Simulation summary

rev-vdW-DF2 run on NbSbBr (P-6m2), (0001)-plane biaxial strain: +0.5% finished: lattice constant a = 3.318 Å, lattice constant c = 14.91 Å, density = 6.885 g/cm³, mean distance to the nearest neighbour = 2.791 Å, shortest distance from Br to its first shell of neighbours = 2.683 Å, longest distance from Br to its first shell of neighbours = 2.683 Å
DFT-PBEsol run on SnZnTe2 (R-3m) finished: lattice constant a = 4.193 Å, lattice constant c = 20.73 Å, density = 6.936 g/cm³, mean distance to the nearest neighbour = 2.922 Å, shortest distance from Te to its first shell of neighbours = 2.866 Å, longest distance from Te to its first shell of neighbours = 3.089 Å